Calculated properties

the reaction MoO2(NH3)Br* → MoO2(HBr)(NH2)* on Mo/N-terminated β-Mo2N(001); RPBE//rev-vdW-DF2 (remark: this method puts whole depositions too far uphill); ΔE_rxn (species adsorbed separately) 1.45 eV
H-transfer step from adsorbed CCHCHCHC to the Ru(0001) surface, CCHCHCHC* → CCHCCHC* + H*; rev-vdW-DF2 (remark: not checked against measurements); ΔE_rxn (species adsorbed separately) 0.57 eV
amorphous Si3N4 with 4.3 NH2 and 4.3 NH per nm², reaction N-H* + AsH3 → N-AsH2* + H2, 1.16 nm² cell; r2SCAN+rVV10 (remark: not checked against measurements; its edge-sharing tetrahedra may be unusually reactive; one patch of a glass that a learned potential made; the slab has a lower form); reaction energy with the products still adsorbed, referenced to the separated reactants 0.31 eV; energy of the separated products relative to the separated reactants 0.41 eV; desorption energy of the gaseous by-product 0.10 eV
cyclo[CCHCHCHCH] ligand loss from Ti(cyclo[CCHCHCHCH])Cl3* to give TiCl3* and cyclo[CCHCHCHCH]* on N/Ti-terminated TiN(100); r2SCAN+rVV10//rev-vdW-DF2 (remark: this method puts whole depositions too far uphill); ΔE_rxn (species adsorbed separately) 1.60 eV
cleavage of fluorine from surface-bound SiH3F, with SiH3 and F both staying adsorbed, on CoSi2(111) terminated by silicon; optB88-vdW//rev-vdW-DF2 (remark: not checked against measurements); ΔE_rxn (species adsorbed separately) -0.51 eV
the reaction HCOOH* → HCO* + OH* on Rh(111) precovered with 6.0 Cl per nm², 1.01 nm² cell; rev-vdW-DF2 (remark: not checked against measurements); ΔE_rxn (species adsorbed separately) 0.55 eV
Si40C44H60 model of a-SiC:H at 42 at% H, reaction Si-CH3 + H2O → Si-OH + CH4 of one molecule with one Si-CH3 bond, attack at Si in 4-fold C coordination, breaking a typical 1.89 Å bond to C, which has 3 H and 1 Si nearest neighbors and bond angles of 104°, 109° and 122° with that bond; rev-vdW-DF2 on r2SCAN+rVV10 geometries (remark: the same calculation in r2SCAN+rVV10 missed its lab check on reaction energies; the glass is a bond-switching model); overall reaction energy from the separated molecule and glass to the reacted glass and gaseous by-product (negative if exothermic) -1.21 eV
pristine Co(0001), reaction [C2H3O2]* + HfCl4 → Cl* + [C2H3O2]HfCl3* at a full inhibitor layer of acetic acid (bound by AcOH → C2H3O2* + ½ H2; 6.8 per nm²), simulation cell cross-section 1.47 nm²; r2SCAN+rVV10 (remark: not checked against measurements); reaction energy with the products still adsorbed, referenced to the separated reactants -1.29 eV